Computed values

1. Ni3Si (Pm-3m), -1.6% uniaxial strain along [110]: GGA-PBEsol (remark: doubtful) electron-phonon coupling strength λ 0.109, electron mean free path (EMFP) at 300 K 10.44 nm